HSE06 hybrid DFT gives Cs6AgAuO2 (No. 187) a formation energy of -0.6 eV/atom.